Calculated properties

* bare GaAs (110) substrate, surface Ga atom (bonded to 3 As, and to O of the adsorbate; 0.5 Å below the adsorbate-free surface's top heavy atom; one of 2 alike) beside intact adsorbed Si(OEt)4, θ = 0.74 nm⁻²: PBEsol ΔSCF on r2SCAN+rVV10 geometries (remark: its lab check passed, but had no case like this; its calibration, in a metal, may not carry over) Ga 2p3/2 core ionization energy (relative to the vacuum level of the surface with no adsorbate, calibrated using one experimental peak) 1121.89 eV
* β-Ga2O3 (010) surface without adsorbates, surface Ga atom (bonded to 3 O, and to Cl of the adsorbate; 0.3 Å below the adsorbate-free surface's top heavy atom) beside reacted MoO2Cl2 (split into ClMoO2 (on Ga and O) and Cl (on Ga)), θ = 0.73 nm⁻²: r2SCAN ΔSCF on r2SCAN+rVV10 geometries (remark: its lab check passed, but had no case like this; the surface is metastable, as it has a lower form; its calibration, in a metal, may not carry over; other products may be lower) Ga 2p3/2 core ionization energy (relative to the vacuum level of the surface with no adsorbate, calibrated using one experimental peak) 1123.27 eV
* bare GaN (10-10) substrate, surface Ga atom (bonded to 3 N, and to Cl of the adsorbate; level with the adsorbate-free surface's top heavy atom; one of 2 alike) beside intact adsorbed HfCl4, θ = 1.01 nm⁻²: r2SCAN ΔSCF on r2SCAN+rVV10 geometries (remark: its lab check passed, but had no case like this; its calibration, in a metal, may not carry over) Ga 2p3/2 core ionization energy (relative to the vacuum level of the surface with no adsorbate, calibrated using one experimental peak) 1121.97 eV
* hydroxylated wurtzite ZnO(0001), with 5.6 bridging OH per nm², Ga atom (in Cl2Ga; bonded to 2 Cl, and to 2 O of the surface) of the adsorbed product of the step O-H* + GaCl3 → O-GaCl2* + HCl, coverage 0.92 per nm²: HSE06 ΔSCF on r2SCAN+rVV10 geometries (remark: its lab check passed, but had no case like this; the slab has an unscreened polarization field; the slab's own field lowers the top's lines by roughly 0.2 eV against the substrate's; its calibration, in a metal, may not carry over; the product may have lower forms) Ga 2p3/2 core ionization energy (relative to the vacuum level of the surface with no adsorbate, calibrated using one experimental peak) 1121.24 eV
* amorphous InGaZnO4 with 6.9 OH per nm², surface Ga atom (bonded to 4 O, and to O of the adsorbate; 1.0 Å below the adsorbate-free surface's top heavy atom) beside the adsorbed product of the step O-Ti(OiPr)3* + H2O → O-Ti(OH)(OiPr)2* + iPrOH (earlier: Ti(OiPr)4 binds at O-H and loses OiPr as iPrOH), coverage 0.86 per nm²: PBEsol ΔSCF on r2SCAN+rVV10 geometries (remark: its lab check passed, but had no case like this; one small patch, and a learned potential made the glass; the surface is metastable, as it has a lower form; its calibration, in a metal, may not carry over; the product may have lower forms) Ga 2p3/2 core ionization energy (relative to the vacuum level of the surface with no adsorbate, calibrated using one experimental peak) 1121.79 eV
* α-cristobalite SiO2(101) with 4.9 single silanols per nm², Ga atom (in C4H11GaN2; bonded to 2 N, and to 2 O of the surface) of the adsorbed product of the step O-Ga(NMe2)2* + H → O-Ga(NMe2)(NMeCH2)* + H2 (earlier: Ga(NMe2)3 monomer binds at O-H and loses NMe2 as HNMe2), coverage 0.61 per nm²: PBEsol ΔSCF on r2SCAN+rVV10 geometries (remark: its lab check passed, but had no case like this; its calibration, in a metal, may not carry over; the product may have lower forms) Ga 2p3/2 core ionization energy (relative to the vacuum level of the surface with no adsorbate, calibrated using one experimental peak) 1123.47 eV
* bare In0.5Ga0.5As (110) substrate, surface Ga atom (bonded to 3 As, and to S of the adsorbate; 0.6 Å below the adsorbate-free surface's top heavy atom) beside intact adsorbed EtSH, θ = 0.69 nm⁻²: HSE06 ΔSCF on r2SCAN+rVV10 geometries (remark: its lab check passed, but had no case like this; the alloy is an ordered stand-in; its calibration, in a metal, may not carry over) Ga 2p3/2 core ionization energy (relative to the vacuum level of the surface with no adsorbate, calibrated using one experimental peak) 1121.89 eV